Computed values

HSE06 hybrid DFT run on BaPbW2O6 (space group Fm-3m) (remark: doubtful: the cell and its end members may not have kept one structure) finished: energy relative to the composition-weighted average of BaWO3 and PbWO3 in their Pm-3m forms = 0.814 meV atom⁻¹